We ran DFT-PBEsol on MgIn2Se4 in I422 and found that its formation energy per atom is -0.52 eV/atom. We ran BLYP on LiLa2RuO6 in P21/c (remark: not the ground state; doubtful: it includes the strain energy of another functional's geometry) and found that its formation energy per atom is -2.57 eV/atom.